Simulation summary

* amorphous In-Ga-Zn oxide (In:Ga:Zn = 1:1:2), O atom (bonded to 1 In, 2 Ga and 1 Zn; 3.09 Å from the defect) at interstitial H (charge -1; as H on metal; nearest metals Ga at 1.7 Å, Zn at 2.2 Å, In at 2.2 Å, Zn at 2.8 Å and In at 3.1 Å): r2SCAN (remark: not checked against measurements; a learned potential made the glass; usually not the lowest form at this charge; without the cell's charged background, about 0.2 eV higher per unit of positive charge; with the core hole its sign may differ) initial-state O 1s core-level binding energy shift relative to the O average in the defect-free film 0.17 eV, initial-state contribution to the O 1s binding energy shift, referenced to the same atom with no defect present -0.08 eV